DFT results

SOGGA run on Ga7PAs2Sb4 (space group Cm, No. 8) finished: calculated HOMO-LUMO gap = 0.000 eV
HSE06 run on Zr4TaNb3N8 (space group Amm2), neutral O interstitial, 32-atom cell finished: N(E) within ~0.4 eV of E_F = 0.271 states/eV per atom